hybrid DFT (HSE06) run on tetragonal AlAu5Mg4 (P4/mmm), (101) facet, 12.7 Å thick film finished: calculated bandgap energy = 0.00 eV
hybrid DFT (HSE06) run on trigonal NiCo2Fe3 (P3m1), (11-20) facet, 3.7 Å thick film (remark: not the ground state) finished: largest on-site spin moment = 3.276 μB
PBEsol0 run on Cs6K4AgAuBi4 (C2/m) finished: calculated bandgap energy = 1.50 eV
DFT (r2SCAN) run on orthorhombic PtCaGe (Imm2), (100) facet, 10.8 Å thick film finished: mean nearest-neighbour (NN) spacing = 2.661 Å, separation of the film's two opposite outermost atomic planes = 8.863 Å, minimum nearest-neighbour distance = 2.437 Å
DFT (r2SCAN) run on monoclinic SnMg2Ge2O8 (C2/m) finished: volume = 10.9 Å^3/atom
DFT (PBEsol) run on Ti5Mo3C2N2 (C2), P substituting for C (next to 3 Mo and 3 Ti), 1 in 6 finished: ΔE_sub = 1.70 eV
r2SCAN+SOC run on BaPdSi3 (I4mm) finished: N(E) within ~0.2 eV of EF = 0.366 states/eV per atom
DFT (PBEsol) run on tetragonal ZnPrSbO (P4/nmm), (101) facet, 7.5 Å thick film finished: surface formation energy = 0.68 J/m2
DFT (r2SCAN) run on orthorhombic BiGaSr (Pnma), (110) facet, 8.4 Å thick film finished: N(E) within ~0.2 eV of EF = 0.201 states/eV per atom
DFT (PBEsol) run on rhombohedral IrLi6KO6 (R-3m) finished: N(E) within ~0.4 eV of EF = 0.308 states/eV per atom, spin polarisation in the vicinity of the Fermi level = -73.07 %, largest on-site spin moment = 0.971 μB
DFT (PBEsol) run on RhBiBr6, neutral Rh vacancy in a sheet, 32 atoms per supercell finished: CBM depth below vacuum = 6.51 eV
N12 run on triclinic Al2Ag5 (P-1), In replacing Al, 1/8 substitution (remark: doubtful: it includes the strain energy of another functional's geometry) finished: ΔE_sub = 0.08 eV
r2SCAN+D3(BJ) run on HfNbS2Te2 (P2/m) finished: lattice constant a = 6.307 Å, b = 3.585 Å, cell length c = 6.556 Å, mass per unit volume = 6.651 g/cc, mean nearest-neighbour (NN) spacing = 2.606 Å, β angle of the conventional unit cell = 95.85 °
DFT (r2SCAN) run on BiTaO4 (P-1), Fe substituting for Ta (site 1 of 2), 1 in 4 finished: total magnetization of the cell = 3 μB, largest on-site spin moment = 2.252 μB
vdW-DF-C09 run on Sc3PdAg2 (P4/mmm), (110) surface, 9.4 Å film finished: vacuum work function = 3.14 eV
MACE-MPA-0+D3(BJ) (machine-learned potential) run on monoclinic Tb3Tl2RbS6 (C2/m) finished: E_f = -1.74 eV per atom